Simulation summary

a-InGaZnO (In:Ga:Zn = 1:4:1), O atom (bonded to 1 In and 2 Ga at 1.87 to 2.39 Å), defect-free, quenched sample 1 / LAK on r2SCAN geometries (remark: such values missed their lab check; a learned potential made the glass) / ¹⁷O quadrupole coupling constant (C_Q) 4.48 MHz
aqueous [AsO2(HO2)2(OH)]²⁻, trigonal bipyramidal, singlet, ligand bound by 2 O, protonated at O ×2; ligand, in any protonation state: peroxide / ωB97M-V/SMD//B3LYP-D4 with no outer waters / lowest Wiberg bond order from As to the ligand's O 0.46 / highest Wiberg bond order from As to the ligand's O 0.48 / As–O(oxo) WBI 1.00 / arsenic–hydroxo Wiberg bond order (WBO) 0.66
NiAl (No. 221), free-standing 1.29 nm thick (100) film, 9 atomic layers, both faces Al-terminated, with 6.1 F atoms/nm² adsorbed in an ordered layer on the top face / RPBE on rescaled r2SCAN geometries (remark: this method missed its lab check on elements' work functions) / work function Φ averaged over both faces 4.87 eV
BN (No. 216), S on N's site at the coherent twin boundary on (111), a rotation twin, charge +1 / r²SCAN / QTAIM charge of S in the site adjacent to the fault plane -1.46 e / nearest-neighbor distance of S on the site nearest the fault plane 1.786 Å / Bader charge of S far from the fault -1.47 e / S nearest-neighbour distance far from the fault plane 1.784 Å
the reaction cyclo[C(CH2CH3)(SiCl3)CHCHCHCH]* → (EtCp)* + SiCl3* on Si-terminated NiSi2(111) / rev-vdW-DF2 / C–Si distance in the transition state, breaking bond 3.15 Å / magnitude of the imaginary vibrational wavenumber at the saddle point, slab kept rigid 36 cm-1 / Bader charge on the adsorbate in the transition state (net) -0.69 e / E_ZPE(TS) − E_ZPE(IS) -0.08 eV
reaction Cu(hfac)2* → Cu(hfac)* + hfac* on Al-terminated θ-CuAl2(001) precovered with 15.9 Al per nm², 1.83 nm² cell, hfac: hexafluoroacetylacetonate / harmonic transition-state theory on RPBE//rev-vdW-DF2 (remark: may be too fast, as any rise to the separated fragments isn't counted) / log10 of the reaction probability per incident gas molecule at 300 °C 0.0
F on O's site in amorphous In-Ga-Zn oxide (In:Ga:Zn = 3:1:2), at an O site originally bonded to Ga at 1.95 Å, In at 2.08 Å, In at 2.19 Å, In at 2.27 Å, Fermi level at the conduction band minimum, against ½F2 and ½O2 / HISS (remark: a learned potential made the glass; not checked against measurements; one site in one model) / E^f (q = +1) -0.31 eV / E^f (q = -1) -0.53 eV
amorphous InGaZnO4, O atom (bonded to 1 In and 2 Ga at 1.86 to 2.21 Å), defect-free, quenched sample 8 / r²SCAN (remark: such values missed their lab check; a learned potential made the glass) / ¹⁷O quadrupole coupling constant (C_Q) -3.53 MHz / η (EFG) 0.80
gaseous Sc(SH)2, name: bis(sulfanyl)scandium / ωB97M-V without VV10//ωB97X-D3(BJ) / permanent dipole moment 2.99 D
NbI4 adspecies on the Si termination of NbSi2(10-12) / r2SCAN+rVV10//rev-vdW-DF2 (remark: the same calculation in rev-vdW-DF2 missed its lab check; the surface itself rearranges) / surface binding energy of the adsorbate, Eb (negative if bound) -4.41 eV / formation energy (reference species: Nb(s), HI(g), H2(g)) -7.21 eV
Ge (No. 227), interstitial Pd at the coherent twin boundary on (111), charge 0 / r2SCAN (VASP) / Q_Bader(Pd), lowest-energy fault site -0.3 e / closest palladium–germanium contact at the energetically preferred site inside the fault 2.472 Å / Bader charge of Pd far from the fault -0.3 e / d_min(Pd–Ge) far from the fault 2.471 Å / relaxation volume far from the fault 15.2 Å3
gas-phase reaction AsCl3 + HF → AsFCl2 + HCl / r2SCAN-D4//PBE0-D3(BJ) / ΔH_rxn at 298 K -1.1 kJ mol⁻¹